DFT results

Crystal & Symmetry & Case & Method & Remark & Formation energy E_f [eV] \\
\hline
Ca2PtAu & Amm2 & neutral Ca vacancy (next to 3 Au and 4 Pt), 24-atom cell, from the pure elements & PET-OMAD-S (machine-learned potential) & - & 3.13 \\
ScCu4ZnAl2 & P4/mmm & neutral copper vacancy (V_Cu), 32-atom cell, from the pure elements & DFT-HSE06 & doubtful: it includes the strain energy of another functional's geometry & 0.37 \\
Rh2PdSb & I4/mmm & neutral Pd vacancy, 32-atom cell, from the pure elements & DFT-r2SCAN & - & 0.24 \\
CrMn2Pt & P4/mmm & neutral oxygen at an interstitial site (O_i), 32-atom cell, from the pure elements & DFT-r2SCAN & doubtful: the cell may not be fully relaxed & -3.34 \\
Ca2ScAg3 & P4/mmm & neutral native scandium interstitial (Sc_i), 24-atom cell, from the pure elements & r²SCAN+D3(BJ) & - & 2.89 \\
MgSnSb & P1 & neutral Mg-on-Sn antisite (site 2 of 2), 24-atom cell, from the pure elements & DFT (LDA) & doubtful: it includes the strain energy of another functional's geometry & 0.31 \\
ordered ZnS0.25Se0.5Te0.25 & I-4 & neutral selenium vacancy (V_Se) (site 1 of 2), 32-atom cell, from the pure elements & SCAN+rVV10 & doubtful: it includes the strain energy of another functional's geometry & 4.18 \\
La5Ru2Sn & Fmmm & neutral oxygen at an interstitial site (O_i), 32-atom cell, from the pure elements & DFT-PBEsol & - & -5.18 \\
ordered W0.25Mo0.75SSe0.5Te0.5 & P3m1 & neutral molybdenum vacancy (V_Mo) (next to 6 Te), 36-atom cell, from the pure elements & DFT (LDA) & doubtful: it includes the strain energy of another functional's geometry & 2.44 \\
Y2CrMnO6 & P21/c & neutral chromium-on-yttrium antisite (Cr_Y), 40-atom cell, from the pure elements & DFT-PBEsol & not the ground state & 5.81 \\
Ca5P3H & P63/mcm & neutral calcium vacancy (V_Ca) (5-fold site), 36-atom cell, from the pure elements & DFT (LDA) & doubtful: it includes the strain energy of another functional's geometry & 3.96 \\
Hf3SnSe8 & P2/m & neutral tin-on-selenium antisite (Sn_Se) (site 2 of 3), 24-atom cell, from the pure elements & rVV10 & - & 0.90 \\